According to PBEsol, Si: silicon with 2 N, 1 Si and 1 H added, in charge state +1, structure b602ec has an energy relative to the initial configuration of -1.95 eV.